Calculated properties

glassy InGaZnO4, O atom (of those within 4 Å) whose 1s level changes most at an O vacancy holding one H (charge -1; with two electrons trapped on metals); r2SCAN ΔSCF (remark: not checked against measurements; a learned potential made the glass; without the cell's charged background, about 0.2 eV higher per unit of positive charge; some sites may ionize in a larger cell; some sites aren't minima in HSE06; some sites include a lasting rearrangement of the glass; most sites are probably less stable than at charge +1); ΔEB(O 1s) relative to the O average in the defect-free film (mean of 47 sites): -0.44 eV; lowest of 47 site-resolved oxygen 1s binding-energy shifts, with the oxygen mean in the defect-free film taken as zero: -1.25 eV; XPS binding-energy shift of O 1s from the oxygen average in the defect-free film (highest value among 47 sites): 0.90 eV; O 1s core-level binding energy shift relative to the O average in the defect-free film, averaged over the 4 sites bonded to 2 Ga and 1 Zn: -0.18 eV; O 1s core-level binding energy shift relative to the O average in the defect-free film, averaged over the 4 sites bonded to 1 Ga and 2 Zn: -0.67 eV; O 1s core-level binding energy shift relative to the O average in the defect-free film, averaged over the 8 sites bonded to 2 In and 1 Ga: -0.29 eV
Si(001) 2×1 surface without co-adsorbates, reaction GeH2* → GeH* + H* (decomposition of an adsorbed fragment; the group's H moves to a surface Si atom that is bonded to its site) bridging neighbouring atoms of two dimers in one row (Si and Si), 2.36 nm² slab cell; r2SCAN+rVV10 (remark: a state with two lone dangling bonds may have a lower, spin-polarized form); zero-point energy correction to the reaction energy: 0.00 eV
TlMo3Te3 [P63/m], r2SCAN structure; r2SCAN + Boltzmann transport with a constant mean free path (remark: not checked against measurements; without dispersion, so weakly bound layers or chains may lie too far apart; its Fermi surface is small, so slight doping could change this greatly); [ρ(B) − ρ(0)]/ρ(0) (orbital, B ⊥ J, mean of three axes, Bλ = 100 T nm): 0.80 %; [ρ(B) − ρ(0)]/ρ(0) (orbital, B ⊥ J, mean of three axes, Bλ = 1000 T nm): 58 %; relative resistivity change from orbital motion in a longitudinal magnetic field, averaged over three axes at Bℓ = 100 T nm: 0.50 %; relative resistivity change from orbital motion in a longitudinal magnetic field, averaged over three axes at Bℓ = 1000 T nm: 30 %
substitutional Cu at the Zr site 1.1 Å below the Si-terminated ZrSi2(021) surface, axes c < a < b; BEEF-vdW on rescaled rev-vdW-DF2 geometries (remark: the same calculation in rev-vdW-DF2 missed its lab check on pure metals); formation energy of substitutional Cu on the Zr site (referenced to the elemental solids): 3.01 eV; energy of segregation from the corresponding site 4.6 Å deep to this site (negative if favorable): -0.91 eV
aqueous Si–N bond cleavage in Si(OH)3-NHSiH3 (Si3N4 cluster model) by H2O with the assistance of NH3, associative pathway, 3 additional explicit waters, etchant concentration 1 mol/L; PBE0-D3(BJ)/SMD//B3LYP-D4 (remark: this method missed its lab check; in ωB97M-V/SMD it lies below a neighboring minimum, so is no barrier from that side); ΔG of TS2 vs. separated reactants (H transfer, 25 °C): 49.6 kJ mol⁻¹; ΔG(TS4) vs. separated reactants (Si–N cleavage, 25 °C): 33.4 kJ mol⁻¹
gas-phase reaction AlBr3 → AlBr2 + Br; CCSD(T)//PBE0-D3(BJ) (remark: not checked against measurements); bond dissociation energy at 298 K (as an enthalpy): 408.6 kJ mol⁻¹
amorphous multicomponent oxide with In, Ga and Zn cations in a mole ratio of 1:1:4, In atom (bonded to 5 O at 2.05 to 2.24 Å), defect-free, melt-quenched sample 1; r2SCAN with semicore states (remark: such values missed their lab check, which had only other elements; a learned potential made the glass); nuclear quadrupole interaction constant C_Q(¹¹⁵In): 370 MHz
Ni substituting for Al at the Σ3 (111)[1-10] symmetric tilt grain boundary in CsCl-type NiAl, areal solute density 1.76 atoms/nm²; PBEsol (remark: not checked against measurements); E_seg at the most stable site vs. the same site type in bulk NiAl (negative if bound): -0.06 eV
Ge(110) surface with all other sites capped by H, band of the bend of GeH bonded to three Ge (2 modes per cell) at the reacting site before the step AsH3(g) → AsH2* + H* (at two bonded surface atoms (bare Ge and bare Ge)), lateral cell size 1.4 nm²; r2SCAN+rVV10; harmonic vibrational frequency (intensity-weighted average): 578 cm^-1; harmonic frequency with H replaced by D: 412 cm^-1
gaseous Zr(OEt), name: ethoxozirconium; ωB97X-D3(BJ); Zr–O distance: 1.858 Å
bare C54-TiSi2(001), Ru atom (in O4Ru; bonded to 4 O, and to Si and 2 Ti of the surface) of reacted RuO4 (split into O3Ru (on Si and Ti) and O (on Si and Ti)), coverage 0.64 per nm²; r2SCAN ΔSCF on r2SCAN+rVV10 geometries (remark: not checked against measurements; the thin slab distorts; the surface is metastable, as it has a lower form; other products may be lower; less sure for a transition metal in a compound); Ru 3d5/2 BE shift from Ru with 4 bonded O neighbors in RuO4 vapor (WF of the adsorbate-free surface added): -12.18 eV; initial-state component of the Ru 3d5/2 XPS chemical shift with respect to Ru coordinated by 4 O in gaseous RuO4, after addition of the adsorbate-free substrate's work function: -7.97 eV; relaxation contribution to the Ru 3d5/2 chemical shift relative to Ru bonded to 4 O in the free RuO4 molecule, after addition of the adsorbate-free substrate's work function: -4.21 eV
bare Co(0001) slab, surface Co atom (bonded to 9 Co, and to Cl and Mo of the adsorbate; 0.1 Å above the adsorbate-free surface's top heavy atom) beside the adsorbed product of the step MoCl4* → MoCl3* + Cl* (earlier: MoCl5 dissociates at its bond to Cl), coverage 1.19 × 10¹⁴ cm⁻²; r2SCAN on r2SCAN+rVV10 geometries (remark: the product may have lower forms); ground-state Bader charge of Co: 0.14 e; Bader charge of Co with the core hole (hole charge included): 0.01 e; ground-state spin moment on the cobalt atom: 1.87 Bohr magnetons; local spin moment ms(Co) with the core hole present: 0.51 Bohr magnetons
O_i near the a-HfO2/a-In3GaZn2O8 interface, 2.8 Å from interface 1 in a-HfO2, coordinated by 3 Hf and 1 O in the +2 charge state and by 3 Hf in the -2 charge state; HSE06 (remark: one site in one model; the defect moves or rebonds away from this site); total spin magnetization in charge state -1: 1 Bohr magnetons; nearest-neighbor distance of the O atom, to Hf, charge state -1: 2.098 Å; IAO charge of the O atom, charge state -1: -0.81 e; maximum Hirshfeld spin moment on a single atom (O), charge state -1: 0.69 Bohr magnetons
pair of neutral Ag and W atoms in vacuum, lowest potential curve found, separated-atom asymptote set to zero; scalar-relativistic PBE0 (remark: not checked against measurements; lacks spin-orbit coupling, which matters here); energy relative to the separated atoms at R = 1.1 Å: 156.0 eV; energy relative to the separated atoms at R = 1.2 Å: 99.19 eV; energy relative to the separated atoms at R = 1.3 Å: 63.71 eV; energy relative to the separated atoms at R = 1.4 Å: 41.32 eV; energy relative to the separated atoms at R = 1.5 Å: 26.67 eV; energy relative to the separated atoms at R = 1.6 Å: 17.08 eV
dissociative (e,2e) reaction of gas-phase SnCl3 leading to neutral SnCl2 and the Cl⁺ ion; B2GP-PLYP-D3(BJ)//ωB97X-D3(BJ) (remark: not checked against measurements); 0 K thermochemical threshold energy: 14.62 eV
amorphous indium zinc oxide with an atomic In:Zn ratio of 1:1, O atom (of a hydroxyl; neighbours Zn at 1.98 Å (which has 5 O), In at 2.24 Å (5 O); H at 0.999 Å; 1.0 Å from the defect) at interstitial H (charge -1; as a hydroxyl; nearest metals Zn at 2.4 Å, Zn at 2.4 Å, Zn at 2.5 Å, In at 2.7 Å and In at 3.0 Å); r²SCAN (remark: not checked against measurements; a learned potential made the glass; it may ionize in a larger cell; metals trap two of the electrons, and in HSE06 such forms are almost never as stable as charge +1; without the cell's charged background, about 0.2 eV higher per unit of positive charge; with the core hole its sign may differ); initial-state O 1s core-level binding energy shift relative to the O average in the defect-free film: -0.42 eV; O 1s binding energy shift without final-state effects, relative to the same atom in the absence of the defect: -0.42 eV